We ran r2SCAN on BiAgSrSe$_{3}$(010) in P2$_{1}$/m (slab thickness = 8.4 Å) and found that its specific surface energy is 0.47 J/m².
When Mo substituting for V in 1T-VS2 in P-3m1 (1 in 9) is calculated with r2SCAN+D3(BJ), the a-axis length is 3.218 angstrom, the c is 5.769 angstrom, the average distance from the dopant site to its 6 nearest neighbors is 2.428 angstrom and the relative change in volume per atom is -0.551 %.
When P at the As position (P$_{\mathrm{As}}$) (site 1 of 3) in ScAs$_{3}$S$_{6}$ in P2$_{1}$/m (1 out of 12) is calculated with r2SCAN+D3(BJ) (remark: doubtful: the cells may differ in a second way, such as a distortion that only some of them made, so their differences needn't come from the stated change), the calculated largest energy gap near the Fermi level is 0.752 eV and the calculated E$_{LUMO}$ − E$_{HOMO}$ is 0.752 eV.
We ran PET-OMat-S (machine-learned potential) on Pd$_{6}$Pt$_{2}$V in Fmmm and found that its Voigt–Reuss–Hill shear modulus is 66.30 GPa, its modulus of elasticity (Hill average) is 178.1 GPa, its ν$_{H}$ is 0.343, its polycrystalline longitudinal sound velocity is 4.571 km s⁻¹, its polycrystalline transverse sound velocity is 2.236 km s⁻¹ and its Debye temperature derived from elastic moduli is 303.1 K.